DFT results

Crystal  Space group  Functional  Result
BaMgGa<sub>2</sub>Sn<sub>2</sub>  P-3m1, #164  DFT (r2SCAN)  partial DOS of Ba 5d states at E<sub>F</sub> per eV and Ba atom 0.24; partial DOS of Ga 4s states at E<sub>F</sub> per eV and Ga atom 0.086; partial DOS of Ga 4p states at E<sub>F</sub> per eV and Ga atom 0.22; partial DOS of Sn 5s states at E<sub>F</sub> per eV and Sn atom 0.024; partial DOS of Sn 5p states at E<sub>F</sub> per eV and Sn atom 0.19
Ba2Ca2Cu3HgO8  P4/mmm  hybrid DFT (HSE06)  maximum absolute local magnetic moment on Cu (atomic-sphere integration) 0.65 μB
KNaO  P4/nmm, #129  r²SCAN shifted to the HSE06 gap  long-wavelength refractive index 1.67; high-frequency dielectric constant ε<sub>∞</sub> 2.80; index of refraction n for 589 nm light 1.71; birefringence in the long-wavelength limit 0.027; birefringence (λ = 589 nm) 0.028; V<sub>d</sub> 24
Rh<sub>2</sub>InSi<sub>2</sub>  I4/mmm, #139  DFT (r2SCAN)  unscreened Drude ħω_p 5.14 eV; lowest principal unscreened plasma frequency 3.90 eV; lowest plasmon frequency 17.94 eV; solar absorptivity of the opaque material 47 %; T<sub>lum</sub> (film thickness 10 nm) 34 %; width of the energy range where the principal components of Re ε differ in sign 0.00 eV
CaPd2Bi  Fm-3m  DFT (r2SCAN)  mean atoms-in-molecules (AIM) charge on Ca 1.36 e; mean atoms-in-molecules (AIM) charge on Pd -0.66 e; mean atoms-in-molecules (AIM) charge on Bi -0.05 e
TiPt<sub>6</sub>Al  P4/mmm, #123  DFT (r2SCAN)  avg. Bader vol. (Ti) 8.7 Å3; avg. Bader vol. (Pt) 17.5 Å3; avg. Bader vol. (Al) 5.4 Å3
SnMnAgS4  Imma  r²SCAN+SOC  magnetic anisotropy constant K 0.49 MJ/m³; MAE 0.45 meV per magnetic atom
PtAu<sub>2</sub>Zn  P4mm, #99  DFT (r2SCAN)  principal EFG component V<sub>zz</sub> at the Zn site -1.19 ×10²¹ V/m²; asymmetry parameter of the electric field gradient at Zn 0.00; magnitude of e²qQ/h at the Zn site 3.51 MHz; position of the highest-frequency peak in the zinc NQR spectrum 1.05 MHz